DFT results

InS (space group Pnnm, #58) was studied in TASK, where its average electron effective mass equals 0.54 mₑ. Experimentally, InS (Pnnm) has an electron mass of 0.4 m_e (orthorhombic). wurtzite CdTe (space group P63mc, #186) was studied in DFT-PBEsol, where its average electron effective mass equals 0.06 mₑ. When CdTe (F-43m) is measured, the electron mass is 0.11 m_e (density-of-states). MgSc2O4 (space group Cmce) was studied in AM05, where its average electron effective mass equals 1.13 mₑ. Within optB88-vdW, Ba3In2O6 (space group I4/mmm, #139) (-1.5% uniaxial strain along [100]) is found to have an average electron effective mass of 0.30 mₑ. C6H2I2N2O (space group P212121) was studied in r²SCAN+D3(BJ) (remark: doubtful), where its average electron effective mass equals 5.76 mₑ. N (space group P-1, #2) (+1.5% uniaxial strain along [010], other dimensions held) was studied in GAM, where its average electron effective mass equals 1.38 mₑ. Sc2PbZrO6 (space group R3, #146) was studied in DFT-PBEsol, where its average electron effective mass equals 1.29 mₑ. Within DFT-r2SCAN, Cs2ZnClI3 (space group Immm, #71) is found to have an average electron effective mass of 0.50 mₑ. Within DFT-r2SCAN, RbAlSe2O8 (space group P-3m1, #164) (at 8 GPa) is found to have an average electron effective mass of 0.51 mₑ. Cs3NbO4 (space group Imm2) (-0.75% biaxial strain in the (001) plane) was studied in DFT-r2SCAN, where its average electron effective mass equals 0.55 mₑ. Within rVV10, C5H5NO3S (space group P21/c, #14) is found to have an average electron effective mass of 2.26 mₑ. Within SG4, MgBe3SeTe3 (space group R3m, #160) is found to have an average electron effective mass of 0.36 mₑ.